DFT results

| Compound | Space group | Method | Result |
|---|---|---|---|
| TiRhZn | P-3m1, trigonal | r²SCAN | density 8.30 g/cm^3; formation energy ΔEcp relative to the most competing phases 26 meV/atom; cohesion energy 4.51 eV/atom; DOS at EF 0.46 per eV per atom |
| Ni5Rh3 | Cmmm, orthorhombic | r²SCAN | average formation energy E_f for a vacancy set 1.45 eV |